Calculated properties

monoclinic Al2In4SbPAs4 (Cm, no. 8) by r2SCAN => calculated smallest direct gap 0.687 eV
ZrOsCoGa (F-43m), on the lattice of ZrFeCoGa by HSE06 (remark: doubtful) => calculated smallest direct gap 0.622 eV